DFT results

Hf1 In1 Ir1 Mg1 (F-43m) by GGA-PBEsol -> stiffness matrix element C44 102.3 GPa, Poisson's ratio (Hill) 0.342
Cd1 Mg1 O3 Zn1 (P-3m1), under uniaxial strain of -3% in the [0001] direction, other dimensions fixed by r²SCAN -> energy difference ΔE with respect to the unstrained lattice 9.321 meV atom⁻¹, axial stress under uniaxial loading (tensile positive) -9.467 GPa
ZnAlB4 (Immm) by SevenNet-l3i5 (machine-learned potential) -> V/N 8.9 Å³ per atom
Al4 Ga3 In1 La2 (Amm2), uniaxial [001] strain of +0.8% by HSE06 -> calculated electronic band gap 0.00 eV
Hf2 N2 Ti1 (R-3m) by PET-OMAD-S (machine-learned potential) -> compression modulus 197 GPa
Cu1 Ni2 Y2 (Immm) by AM05 -> density of states within about 0.2 eV of the Fermi energy 0.603 states/eV per atom
Ga2 O3 (R3m), (0001) biaxial strain, ε∥ = -1.5%, ε⊥ = 0 by B1WC -> calculated min. direct gap 3.750 eV [experiment: unstrained Ga2 O3 (β, C2/m): smallest direct gap 4.9 eV (ARPES)]
Ca1 O10 Sr1 Te2 Zn2 (C2) by EV93 -> effective mass of electrons 0.39 m_e
Br1 Cs2 I5 Mn1 (I4mm) by r²SCAN (remark: without LO-TO splitting) -> highest optical phonon frequency at Γ 235 cm^-1
Pt2 S2 Te4 Zr1 (P3m1), 1 GPa by optB88-vdW -> calculated electronic band gap 0.00 eV
GeSnS2 (C2/m) by LDA -> wavenumber of the lowest-lying optical phonon at the Brillouin zone centre (negative if imaginary) -80.98 cm^-1
Pt1 Ta1 (P4/nmm) by rMS-RPBEl -> density of states within about 0.2 eV of the Fermi energy 0.450 states/eV per atom, avg. Fermi velocity vF 5.703 10⁵ m/s, energy per atom referenced to the P4/mmm structure 68.29 meV atom⁻¹